Simulation summary

CsNa3Li12Ge4O16 (I4/m), (001) surface | DFT-r2SCAN | ionization potential 5.23 eV
Y2SnSe (yttrium tin selenide) (I4_1/amd, #141), (100) facet | DFT-r2SCAN (remark: on (100), next to Sn and Y) | barrier to splitting adsorbed H2 in r2SCAN 0.91 eV | barrier to splitting gaseous H2 in r2SCAN 0.709 eV | energy of H2's fragments side by side in r2SCAN 0.52 eV | transition-state energy for splitting H2 in r2SCAN 0.71 eV
Cu2GaAlTe4 (copper gallium aluminum telluride) (I-4, #82), Zn_Al | the study of a defect in HSE06 (with r2SCAN+rVV10's lattice and size correction) | defect's acceptor level by HSE06, above the valence-band top 0.19 eV | defect's deepest level by HSE06, from the nearer band edge 0.19 eV
cubic BaSnO3 (Pm-3m), ion: Cu, by: interstitial, directions: 1 | a search for hops corrected in HSE06 (with a learned potential, which alone relaxed some or all structures) | migration barrier for interstitial Cu along the easiest path, by HSE06 1.613 eV